r2SCAN predicts that U2NiSi3 [P6/mmm] has a magnetic-moment-induced volume change ΔV/V of 6.87 % and a magnetic deformation ΣM of 1.64 %. r2SCAN gives Co2YSr3O8 [#38] a largest atomic magnetic moment of 2.72 μB and a magnetization of 0.33 T. r2SCAN gives SrTa2O6 [Pnma] a net magnetization of 0.0 Bohr magnetons per atom. r2SCAN gives AlScSi2O7 [#5] an E_form of -3.3 eV/atom. Experimentally, CrNaS2 (R-3m) has an ordered moment of 2.48 μB (for Cr, powder neutron diffraction). PBE gives CrNaS2 [#186] a largest atomic magnetic moment of 2.66 μB, a magnetization of 0.00 T and a FM stabilisation energy against the most favourable competing order of -8 meV per magnetic atom. r2SCAN+U predicts that Li3FeSiO5 [C2] has a volume of 8 Å³/atom. r2SCAN predicts that CoNaN [#131] has a volume of 15 Å³/atom. PBE predicts that MgZnSb [Pnma] has a net magnetization of 0.0 Bohr magnetons per atom.